crystal & symmetry & system & method & ionization potential [eV] \\
\hline
monoclinic Ti$_3$Lu$_2$Rb$_2$O$_{10}$ (100) & P2$_1$/c & - & r2SCAN & 3.0 \\
cubic BaF2 & Fm-3m & (111) surface & r2SCAN+rVV10 & 7.7 \\
tetragonal AuLiO$_2$ (001) & P4$_2$/mmc & - & r2SCAN & 3.5 \\
rhombohedral YLaSe$_2$F$_2$ (01$\bar{1}$2) & R$\bar{3}$m & - & r2SCAN+rVV10 & 5.9 \\